{"formula": "GaRu2P", "sg": "P21", "xc": "MACE-MPA-0 (machine-learned potential)", "formation energy [eV per atom]": -0.4}
{"formula": "Al7Cu4Ru", "sg": "Pmmm", "xc": "PBE", "formation energy [eV per atom]": -0.1}